Computed values

## SrCaAu2Ga2 (space group P-3m1), (11-20) surface, 9.1 Å film
HISS results
remark: doubtful: it includes the strain energy of another functional's geometry
surface formation energy: 0.93 J m⁻²

## TiNbO4 (space group Pmma), (100) surface, 5.8 Å film
DFT-LDA results
remark: doubtful: it includes the strain energy of another functional's geometry
surface formation energy: 0.41 J m⁻²

## orthorhombic Ti<sub>3</sub>MoIr (space group Cmcm, No. 63), (001)-oriented surface, 8.8-Å-thick slab
DFT (r2SCAN) results
surface formation energy: 2.34 J m⁻²

## monoclinic Nb<sub>3</sub>WMo<sub>6</sub> (space group P2<sub>1</sub>/m, No. 11), (100)-oriented surface, 15.0-Å-thick slab
hybrid DFT (HSE06) results
remark: doubtful: it includes the strain energy of another functional's geometry
surface formation energy: 3.33 J m⁻²